According to r2SCAN, an O vacancy close to the interface of polar 4H-SiC surfaces with nitrided SiO<sub>2</sub> (d = 2.3 Å into a-SiO<sub>2</sub> from interface #2, 4H-SiC(000-1) (C face)/SiO<sub>2</sub> (nitrided), site CN = 2 (to Si)) (remark: one site in one model; a metastable level in HSE06; not converged with the cell's size; the same calculation in HSE06 missed its lab check) has a defect level (+2/+1) above E<sub>V</sub> of 4H-SiC of 0.97 eV.